According to a learned potential, quasi-harmonic to first order, on a structure that the potential relaxed and DFT didn't, RhTeBr in Pnma, no. 62 has a coefficient of linear thermal expansion parallel to c at 300 K (machine learning force field) of 13.5 ppm/°C.
At the HSE06 level, silver cyanide in R3m, no. 160 shows a calculated energy gap of 4.23 eV.
According to r2SCAN+rVV10, PdMgSe in F4̄3m, no. 216 has a magnetization M of 0.00 μB/atom.
According to r²SCAN, SbAsO₃ in Cc, no. 9 has a high-frequency dielectric constant ε_∞ of 4.07.
According to linear response in PBEsol, CaYRu4Si4 in P4/mmm has an electron-phonon coupling constant of 0.33.
According to r²SCAN, ordered Ge₀.₅Si₀.₅ in P6₃mc, no. 186 has an electron effective mass in the lightest direction of 0.24 m₀, a maximum directional electron effective mass of 0.67 m₀, a DOS effective mass of electrons m_de of 1.74 m₀, an energy separation to the next conduction band at the CBM of 0.35 eV, a minimum CB to CB+1 separation ΔE_min around the CBM of 0.00 eV and a minimum eigenvalue of the hole effective-mass tensor of 0.37 m₀.
According to B3LYP, Ru₂TcB₅ in P6̄m2, no. 187 has a formation enthalpy of -0.38 eV atom⁻¹.
According to r²SCAN, Cd₂K₂Si₂O₇ in P3̄1m, no. 162 has a volume of 13.0 Å³ per atom.
According to r2SCAN+rVV10, LiGeBr₃ in Pna2₁, no. 33 has a density ρ of 4.14 g/cm³, an energy relative to competing phases of 9 meV per atom and a cohesive energy (E_coh) of 3.05 eV atom⁻¹.
According to r²SCAN, BaLiI₃ in Pm3̄m, no. 221 has a formation enthalpy of -1.66 eV atom⁻¹.
According to r²SCAN, Cd3UO6 in P21/c has a formation enthalpy of -2.08 eV atom⁻¹.
According to r²SCAN, Pt2GaSb in P-6m2 has a density ρ of 12.80 g/cm³, an energy relative to competing phases of 42 meV per atom, a cohesive energy (E_coh) of 4.74 eV atom⁻¹ and a DOS at E_F of 0.36 per eV per atom.
At the rev-vdW-DF2 level, WOSCl₆ in P1, no. 1 shows a density ρ of 3.35 g/cm³.
At the HSE06 level, ZrLiCsTe₃ in Cmcm, no. 63 shows a calculated lowest direct bandgap of 0.87 eV.
According to PBEsol, from the optical spectrum, MgIn2Te3 in Immm (wavelength: 1064, thickness: 10) has a Drude plasma energy ħω_p of 4.70 eV.
According to DD-RSH-CAM with spin-orbit coupling, aluminum selenide in Cc, no. 9 has a calculated energy gap of 3.48 eV. Experimentally, it has a band gap of 3.1 eV (α, monoclinic).
According to r2SCAN+rVV10, lead squarate in I4/mcm, no. 140 (remark: without LO-TO splitting) has a highest-frequency Γ mode without LO–TO splitting of 1809 cm⁻¹.
According to HSE06, Rb₂NaYB₂O₆ in P3̄m1, no. 164 has a high-frequency dielectric constant ε_∞ of 2.75, a lowest Γ-point optical vibrational wavenumber of 79 cm⁻¹ and a highest Γ-point phonon frequency including LO–TO splitting of 1331 cm⁻¹.
According to r²SCAN, KSi₂N₃ in Cmc2₁, no. 36 has an average electron effective mass of 0.67 m₀.
According to HSE06+D3, indium selenide bromide in Pmmn, no. 59 has a volume of 26.7 Å³ per atom.
According to r2SCAN+rVV10 with independent particles and HSE06's gap, where absorption reaches 1 per μm, BaNa₂Rb₂P₂ in R3̄m, no. 166 has an optical absorption edge taken at α = 1 μm⁻¹ of 0.77 eV.
According to r2SCAN+rVV10, HfSe₂Cl₂ in C2/m, no. 12 has a static dielectric constant ε_0 of 8.2.
At the r²SCAN level, AcSiH in Cmcm, no. 63 shows a formation enthalpy of -0.74 eV atom⁻¹.
At the r²SCAN level, potassium molybdate in Pnma, no. 62 (remark: without LO-TO splitting) shows a highest-frequency Γ mode without LO–TO splitting of 919 cm⁻¹.